First-principles data

PBEsol ΔSCF on HSE06 geometries run on Si(001) with an overlayer of SiO2 (model 3), Si atom (bonded to 1 F at 1.58 Å and 3 O at 1.60 to 1.62 Å; bonded to the added F; 3.6 Å into the amorphous SiO2 from the interface) at a Si dangling bond (backed by three O) with added F (charge 0; 3.9 Å into the amorphous SiO2 from the interface) in a stack (remark: atoms' shifts narrowly missed their lab check; one small model of the interface; the frozen core made Si's shifts 12% too large in test molecules) finished: Si 2p core-level shift (CLS) referenced to the same atom in the defect-free cell = 0.82 eV, Si 2p ΔBE, initial-state part (with defect minus without, same atom) = 0.63 eV, Si 2p chemical shift due to final-state effects, relative to the same atom in the defect-free system = 0.19 eV
HSE06 ΔSCF on r2SCAN geometries run on diamond cubic Si (Fd-3m), interstitial Y, charge +3, atom: Si with 4 Si at 2.31 to 2.52 Å and 1 Y at 2.61 Å, 2.6 Å from the defect (remark: such values missed their lab check; one k-point can split like atoms by about 0.3 eV; the frozen core may make Si's shifts 10 to 20% too large) finished: ΔBE(Si 2p) vs. defect-free bulk = 1.48 eV
PBEsol ΔSCF on HSE06 geometries run on SiO2-covered Si3N4, Si atom (bonded to 4 N at 1.73 to 1.74 Å; 2.6 Å into the amorphous Si3N4 from the interface) in a stack (remark: atoms' shifts narrowly missed their lab check; one small model of the interface; the frozen core made Si's shifts 12% too large in test molecules) finished: silicon 2p binding energy minus its average over the interior of the amorphous Si3N4 layer = 0.14 eV, initial-state component of the silicon 2p chemical shift from the mean peak position inside the amorphous Si3N4 = 0.02 eV, Si 2p final-state shift vs. the mean BE inside the a-Si3N4 layer = 0.12 eV
r2SCAN ΔSCF run on GaAs, As-site Si (SiAs), charge -1, atom: Si with 4 Ga at 2.37 to 2.38 Å, part of the defect (remark: such values missed their lab check; one k-point can split like atoms by about 0.3 eV; the frozen core may make Si's shifts 10 to 20% too large) finished: ΔE_B(Si 2p) relative to Si_Ga (q = +1) = -3.00 eV, initial-state component of the Si 2p XPS chemical shift, referenced to silicon substituting for gallium in the +1 charge state = -2.94 eV, core-hole screening contribution to the Si 2p binding-energy shift with respect to substitutional Si_Ga with charge +1 = -0.06 eV
HSE06 ΔSCF run on Si4O5N2-covered Si(001), Si atom (bonded to 2 O at 1.63 to 1.64 Å, 1 N at 1.72 Å and 1 Si at 2.34 Å; 4.4 Å from the defect's centre; 0.9 Å into the amorphous Si4O5N2 from the interface) at interstitial H (charge -1; 1.4 Å into the Si from the interface) in a stack (remark: atoms' shifts narrowly missed their lab check; one small model of the interface; the frozen core made Si's shifts 12% too large in test molecules) finished: Si 2p core-level shift (CLS) referenced to the same atom in the defect-free cell = -0.32 eV
PBEsol ΔSCF on HSE06 geometries run on SiO2 film on (11-20)-oriented 4H-SiC, Si atom (bonded to 4 C at 1.88 to 1.89 Å; 6.9 Å into the 4H-SiC from the interface) in a stack (remark: atoms' shifts narrowly missed their lab check; one small model of the interface; the frozen core made Si's shifts 12% too large in test molecules) finished: Si 2p BE shift (reference: mean peak position inside the 4H-SiC) = 0.01 eV, Si 2p ΔBE (initial state only, vs. 4H-SiC interior average) = 0.01 eV, core-hole screening contribution to the Si 2p shift with respect to the average line in the interior of the 4H-SiC = 0.00 eV
PBEsol ΔSCF on r2SCAN geometries run on 4H-SiC, Si-site S (SSi), 4H polytype, charge +2, on the Si site with 4 C at 1.88 to 1.89 Å, atom: Si with 4 C at 1.86 to 1.95 Å, 3.1 Å from the defect (remark: such values missed their lab check; the frozen core may make Si's shifts 10 to 20% too large) finished: Si 2p XPS chemical shift vs. the equivalent site in the defect-free crystal = 0.93 eV, ΔE_B(Si 2p) relative to the perfect-crystal Si site average = 0.91 eV
r2SCAN ΔSCF on HSE06 geometries run on SiO2 on polar GaN surfaces, Si atom (bonded to 3 O at 1.61 to 1.65 Å and 1 N at 1.74 Å; 2.2 Å from the defect's centre; 1.1 Å into the amorphous SiO2 from the interface at the N face (000-1) of GaN) at interstitial H (charge +1; 2.4 Å into the amorphous SiO2 from the interface at the N face (000-1) of GaN) in a stack (remark: atoms' shifts narrowly missed their lab check; one small model of the interface; the frozen core made Si's shifts 12% too large in test molecules) finished: Si 2p core-level shift (CLS) referenced to the same atom in the defect-free cell = 1.40 eV